DFT results

With DFT-HSE06, we obtain for the (111̄) facet of monoclinic MnNb₃O₆ (manganese niobium oxide) (C2/m, #12) (2 O termination above O, from the bulk band edges) a CBM depth below vacuum of 3.4 eV.

With DFT-HSE06, we obtain for the (100) facet of orthorhombic In₄AsP₃ (Amm2, #38) (In₂P₂ termination above In₂AsP, from the bulk band edges) a CBM depth below vacuum of 4.3 eV.

With DFT-r2SCAN, we obtain for the (001) facet of orthorhombic Sr₂IrO₅ (strontium iridium oxide) (Pnma, #62) (SrO termination above 2 O, from the bulk band edges) a CBM depth below vacuum of 3.0 eV.

Experiment gives Ta2Bi2SrO9 (Cmc21) an electron affinity of 3.4 eV (film, XPS). Calculations on the (103) facet of tetragonal Ta₂Bi₂SrO₉ (half a layer of SrO₂ termination above TaO₃, from the bulk band edges) with DFT-r2SCAN yield a CBM depth below vacuum of 3.1 eV.